| Crystal | Space group | Method | Remark | ω_max(Γ) [cm-1] |
|---|---|---|---|---|
| InFeCu2Se4 | I-42m | r²SCAN | without LO-TO splitting | 257 |
| Na2Co(SeO4)2·2H2O | P-1 | r2SCAN+U | without LO-TO splitting | 3407 |
| Sc3TiO6 | P-1 | r2SCAN+U | has imaginary modes; without LO-TO splitting | 692 |
| KPdZrF7 | Pnna | r²SCAN | without LO-TO splitting | 587 |